Calculated properties

Ti2Ni2AlBi (#122), (110) face, d_slab = 6.2 Å | SOGGA | surface energy per unit area 1.98 J/m²
Ba5RhAu2 (Pbam), (010) surface, 13.4 Å film | HISS (remark: doubtful: it includes the strain energy of another functional's geometry) | surface energy per unit area 0.19 J/m²
Mg2Si (Fm-3m), (311) surface, 22.9 Å film | PET-OMat-S (machine-learned potential) | surface energy per unit area 1.11 J/m²
AgInSn2 (#123), (110) face, d_slab = 4.7 Å | MACE-MPA-0 (machine-learned potential) | surface energy per unit area 0.41 J/m²
Co2Pt2Ni3 (C2/m), (100) surface, 8.0 Å film | HSE12s (remark: doubtful: it includes the strain energy of another functional's geometry) | surface energy per unit area 1.44 J/m²
BaCoSi2 (Pmmn), (100) surface, 5.8 Å film | HSE06 (remark: doubtful: it includes the strain energy of another functional's geometry) | surface energy per unit area 1.05 J/m²
BaZn2Sb2 (#62), (010) face, d_slab = 9.0 Å | GGA-PBEsol | surface energy per unit area 0.53 J/m²
Sc3As2S (#164), (10-10) face, d_slab = 16.3 Å | HSE06 (remark: doubtful: it includes the strain energy of another functional's geometry) | surface energy per unit area 1.93 J/m²
MgLaNi2As2 (#164), (11-20) face, d_slab = 8.2 Å | r²SCAN | surface energy per unit area 1.09 J/m²
Au3In (#59), (001) face, d_slab = 5.1 Å | r2SCAN+SOC (remark: doubtful: it includes the strain energy of another functional's geometry) | surface energy per unit area 0.55 J/m²
CaRh2Si2 (#139), (100) face, d_slab = 8.1 Å | GGA-PBEsol | surface energy per unit area 1.85 J/m²
BeCu (#221), (110) face, d_slab = 3.8 Å | r²SCAN | surface energy per unit area 1.92 J/m²
Cs5AuBr4 (#139), (100) face, d_slab = 10.2 Å | MACE-MPA-0 (machine-learned potential) | surface energy per unit area 0.21 J/m²
Sc2Se (#62), (100) face, d_slab = 3.6 Å | vdW-DF3-opt1 (remark: doubtful: it includes the strain energy of another functional's geometry) | surface energy per unit area 1.17 J/m²
SrZnO2 (#62), (100) face, d_slab = 14.5 Å | r2SCAN+SOC (remark: doubtful: it includes the strain energy of another functional's geometry) | surface energy per unit area 1.29 J/m²
Mg5Pt3 (#140), (101) face, d_slab = 4.7 Å | LDA (remark: doubtful: it includes the strain energy of another functional's geometry) | surface energy per unit area 1.39 J/m²
Ru3CuAl8 (Immm), (010) surface, 8.3 Å film | HSE06 (remark: doubtful: it includes the strain energy of another functional's geometry) | surface energy per unit area 1.69 J/m²
NbNiAl2 (#119), (100) face, d_slab = 3.8 Å | r²SCAN | surface energy per unit area 1.84 J/m²
NdP5 (#11), (001) face, d_slab = 5.2 Å | PBEsol+SOC (remark: doubtful: the result may owe much to the strain of another method's geometry) | surface energy per unit area 0.85 J/m²
Zr2TiNi (#99), (110) face, d_slab = 6.5 Å | LDA (remark: doubtful: it includes the strain energy of another functional's geometry) | surface energy per unit area 1.90 J/m²
Ru2NiGeSi2 (P4/mmm), (110) surface, 8.4 Å film | r²SCAN | surface energy per unit area 1.10 J/m²
AgZn2GaS4 (#121), (100) face, d_slab = 8.2 Å | r²SCAN | surface energy per unit area 0.79 J/m²
Ta5WRu4 (#123), (101) face, d_slab = 9.4 Å | mBEEF (remark: doubtful: it includes the strain energy of another functional's geometry) | surface energy per unit area 2.84 J/m²
LaPdAuGe2 (#129), (100) face, d_slab = 6.6 Å | PET-MAD-S 1.6 (machine-learned potential) | surface energy per unit area 1.07 J/m²
ScRh6Ga5 (Cmmm), (010) surface, 12.8 Å film | HSE06 (remark: doubtful: it includes the strain energy of another functional's geometry) | surface energy per unit area 1.59 J/m²
SrCa2Ga2 (#139), (100) face, d_slab = 7.3 Å | GGA-PBEsol | surface energy per unit area 0.61 J/m²
RhSb (Pnma), (001) surface, 9.5 Å film | HSE06 (remark: doubtful: it includes the strain energy of another functional's geometry) | surface energy per unit area 1.11 J/m²
ordered InP0.2As0.8 (#139), (100) face, d_slab = 6.0 Å | GGA-PBEsol | surface energy per unit area 0.76 J/m²
Pd2Ag2Al (#139), (110) face, d_slab = 6.1 Å | PET-OMAD-S (machine-learned potential) | surface energy per unit area 1.37 J/m²
Ga5NPAs3 (#8), (010) face, d_slab = 5.7 Å | PET-OMat-S+D3(BJ) (machine-learned potential) | surface energy per unit area 0.86 J/m²
Zr4AuGe (#124), (101) face, d_slab = 6.3 Å | GGA-PBEsol | surface energy per unit area 1.84 J/m²
VRu3 (#194), (10-10) face, d_slab = 4.7 Å | HSE06 (remark: doubtful: it includes the strain energy of another functional's geometry) | surface energy per unit area 2.61 J/m²